formula & symmetry & case & functional & remark & result \\
\hline
P42/nmc tetragonal Hf$_{0.5}$Zr$_{0.5}$O$_{2}$ containing 3.12% titanium on the metal sites & - & cell and ions relaxed to zero stress, single Zr$_{16}$Hf$_{15}$TiO$_{64}$ SQS cell & r2SCAN+rVV10 & not checked against measurements & Hill bulk modulus 196 GPa; Hill shear modulus 63 GPa \\
Si2N2O & Cmc21 & F on O's site next to a vacancy of O, charge +1 & r2SCAN & - & Bader charge of N (mean over 2 atoms 4.2 Å from the defect's centre) -2.29 e; Bader charge of N (mean over 2 atoms 4.3 Å from the defect's centre) -2.30 e \\
Sb on the Si site at the coincidence interface between B20 CoSi(001) and Ti-terminated TiN(111) & - & 1.15 nm² of interface per solute atom, surface cell ratio 6:15, relative rotation 0°, residual TiN strain 1.5% / -2.4% & r2SCAN & this method missed its lab check; an idealized interface, with no sites tried inside the TiN; the host has moments that may be an artifact; the interface was relaxed in a higher electronic state; the conductor would break within itself first & Rice-Wang change in the work of separation per solute atom (negative if embrittling) (solute on the CoSi fracture surface) -1.69 eV; change in the work of separation per area (solute on the CoSi fracture surface) -0.24 J/m² \\
HF surface species on a Mo$_{3}$Si(110) slab with silicon termination & - & - & optB88-vdW//rev-vdW-DF2 & the same calculation in rev-vdW-DF2 missed its lab check & adsorption energy (negative if bound) -0.26 eV \\
the reaction Al(C2H5)(acac)* → Al(C2H5)* + acac* on Al/Co-terminated CoAl(110) & - & acac: acetylacetonate & harmonic transition-state theory on rev-vdW-DF2 & this method missed its lab check on barriers; the program warned about an electronic state; the saddle has no imaginary mode on a rigid slab; DFT didn't follow the whole path & log10 of the forward rate constant in s⁻¹ (200 °C) 5.0; log10 of the forward rate constant in s⁻¹ (300 °C) 6.5; log10 of the forward rate constant in s⁻¹ (400 °C) 7.6 \\
perovskite SrTiO3 with 1 Al for Ti and 1 Ta for Ti in 8 formula units & - & lowest arrangement found, stress-free, space group Pm, pseudocubic axes a ≤ b ≤ c & PBEsol & not checked against measurements & lattice constant a 3.883 Å; lattice constant b 3.884 Å; lattice constant c 3.904 Å; volume per formula unit 58.88 Å³; mean bond angle at the anions that join octahedra 171.8 degrees \\
AB-type thermal ALD of Mo on Mo(110) (A = bis(ethylbenzene)molybdenum, B = CH$_{3}$CH$_{2}$OH) & - & doses: 10 Pa for 2 s then 100 Pa for 10 s, with 5 s purges, PhEt: ethylbenzene & a mean-field microkinetic model on rev-vdW-DF2 (worse than guessing on published processes) & this model missed its lab check; the model has no sink for the precursor's carbon, so any that stays limits growth; no growth of Mo, with solid MoC favoured; that may be false, as this functional puts deposition too far uphill & net Mo growth per cycle (100 °C) 0.00 atoms/nm² \\
clean amorphous InGaZnO$_{4}$ & - & C atom (in C4H10Ga; bonded to 2 H, C and Ga; C-C 1.53 Å, C-Ga 1.99 Å) of reacted GaEt3 (split into C4H10Ga (on O) and C2H5 (on Ga)), at a coverage of 0.86/nm² & r2SCAN+rVV10 & one small patch, and a learned potential made the glass; other products may be lower & shortest bond length C-H 1.10 Å; longest bond length C-H 1.11 Å; height above the adsorbate-free surface's top heavy atom -0.2 Å \\